r2SCAN meta-GGA predicts that hexagonal Zr6CoSi2 (space group No. 189) has an average Bader volume of Zr of 17.0 Å3, an average Bader volume of Co of 21.0 Å3 and an average Bader volume of Si of 24.9 Å3.
r2SCAN meta-GGA predicts that triclinic Li4FeN2 (lithium nitridoferrate(II)) (space group No. 2) has a mean local plus induced spin moment per Fe atom of 2.92 Bohr magnetons.